With r²SCAN+rVV10, we obtain for MoO2Cl2 adsorbed on a full inhibitor layer of butanal (bound by butanal → C4H7O* + ½ H2; 3.8 per nm²), less one molecule per cell, on clean Ru(0001) surface (1.57 nm² periodic slab model) a shortest distance from the molecule's Mo to the surface's Ru of 2.56 Å, a height of the precursor's Mo above the undisturbed layer's top heavy atom of -2.3 Å and a net Bader charge of the adsorbed molecule of -1.08 e.
Calculations on the gas-phase dissociation SiMe(OMe)2 → SiMe(OMe) + OCH3 with CCSD(T)//ωB97X-D3(BJ) (remark: not checked against measurements) yield a bond dissociation energy at 0 K of 3.34 eV.